DFT results

| compound | symmetry | method | remark | formation energy [eV/atom] |
|---|---|---|---|---|
| monoclinic Sn₂TaS₄Se₂ | C2/m | vdW-DF3-opt2 | doubtful: it includes the strain energy of another functional's geometry | -0.61 |
| tetragonal Be₂Hg₂MgTe₅ | I4̄m2 | revTPSS | doubtful: it includes the strain energy of another functional's geometry | -0.30 |
| Ta4ZnSnC2 | P-6m2 | PET-OMat-S (machine-learned potential) | - | -0.39 |
| Sc2N3 | P-3m1 | PBEsol | - | -0.61 |
| monoclinic InLaSr₂Te₄ | P2/m | PET-OMat-S (machine-learned potential) | - | -1.38 |
| La2RhIn4Ge2 | I4/mmm | PBEsol | - | -0.60 |
| SrGeSe2 | Pmc21 | PET-OMat-S (machine-learned potential) | - | -1.13 |
| orthorhombic Tl₂IrPO₈ | Cmmm | r²SCAN | - | -1.04 |
| orthorhombic SnNbO₄ | Cmmm | LAK | doubtful: it includes the strain energy of another functional's geometry | -2.40 |
| orthorhombic SnCdPb₂Te₄ | Cmmm | rSCAN | doubtful: it includes the strain energy of another functional's geometry | -0.38 |
| trigonal Al₂Cd₂MgCa | P3̄m1 | HSE06 | doubtful: it includes the strain energy of another functional's geometry | -0.13 |
| CuSiBiS | R3m | r²SCAN | - | -0.09 |